Simulation summary

r²SCAN run on Ti3Al (P63/mmc) finished: calculated band gap = 0.00 eV; vs experiment: band gap 0 eV (metallic, no gap)
r²SCAN run on Ga₂K₃As₂ (Immm) finished: calculated band gap = 0.00 eV